At the r²SCAN level, TiPd2Pt5 (Pbam) shows a calculated band gap with SOC of 0.00 eV.